Computed values

Task: estimate the r²SCAN+rVV10 result for the silver nickel vanadium telluride Ag2NiV2Te6 in P-1.
Answer: principal component of the electric field gradient at the silver site -12.7 ×10²¹ V/m², (Vxx − Vyy)/Vzz at the Ag site 0.75, principal component of the electric field gradient at the nickel site 2.13 ×10²¹ V/m², (Vxx − Vyy)/Vzz at the Ni site 0.93, magnitude of the Ni quadrupole coupling constant 8.33 MHz and highest NQR transition frequency for Ni 4.73 MHz

Q: What does r²SCAN give for the scandium iron aluminum silicide Sc2FeAl4Si2 in I4/mmm?
A: The ρλ product along the least favorable axis is 27.0 ×10⁻¹⁶ Ω m².

Q: What does r²SCAN+rVV10 give for the strontium bismuth bromide Sr2BiBr in R-3m?
A: The average electron effective mass is 0.24 m0.

Q: What does r²SCAN give for intermetallic Nb2PtSn in P4/mmm?
A: The ε2^inter(0.5 eV) is 89, the ε2^inter(0.75 eV) is 60, the ε2^inter(1 eV) is 35, the ε2^inter(1.25 eV) is 33, the ε2^inter(1.5 eV) is 26 and the ε2^inter(2 eV) is 19.

Q: What does r²SCAN give for ScZrPdZn in P4mm?
A: The principal component of the electric field gradient at the scandium site is -0.64 ×10²¹ V/m², the (Vxx − Vyy)/Vzz at the Sc site is 0.00, the magnitude of the Sc quadrupole coupling constant is 3.42 MHz, the highest NQR transition frequency for Sc is 0.734 MHz, the principal component of the electric field gradient at the zirconium site is 1.97 ×10²¹ V/m² and the (Vxx − Vyy)/Vzz at the Zr site is 0.00.

Q: What does r²SCAN+U give for the sodium scandium vanadium oxide Na3Sc3VO8 in R-3m?
A: The electron DOS effective mass is 7.3 m0, the effective density of states in the conduction band at 300 K is 5e+20 per cm³, the separation between the lowest conduction band and the next one of the same spin is 0.00 eV, the E_CBM(opposite spin) − E_CBM is 0.64 eV, the effective mass (holes) is 14 m0 and the mh* (DOS) is 15 m0.

Q: What does r²SCAN+U give for 2H-barium manganite in P6_3/mmc?
A: The E_f is -2.54 eV atom⁻¹.

Task: estimate the r²SCAN result for intermetallic Y3Ni4In4 in Immm.
Answer: free-carrier plasma frequency 3.61 eV, rms Fermi velocity ⟨v_F²⟩^(1/2) 3.78 ×10⁵ m/s, ρ·λ 15.7 ×10⁻¹⁶ Ω m², lowest free-carrier plasma energy 2.78 eV, maximum Drude plasma frequency 4.67 eV and resistivity × MFP along the best axis 9.48 ×10⁻¹⁶ Ω m²

Task: estimate the r²SCAN result for Mg2Cu3Zn in R-3m.
Answer: E_f -0.18 eV atom⁻¹

Q: What does r²SCAN give for intermetallic La2MgAg in P4/mmm?
A: The bulk modulus B is 42 GPa.

Task: estimate the r²SCAN+U result for the zinc cobalt oxide Zn2Co3O8 in P6_3mc.
Answer: elastic tensor component C11 340 GPa, elastic tensor component C12 135 GPa, elastic tensor component C13 118 GPa, elastic tensor component C33 225 GPa and elastic tensor component C44 45.3 GPa

Q: What does r²SCAN+U+rVV10 give for CuMoTeO6 in P-421m?
A: The magnetic moment is 0.11 Bohr magnetons per atom.